Calculations on TiAlSc₂O₆ (R32, rhombohedral) with PBE yield a net moment of 0.10 μB per atom.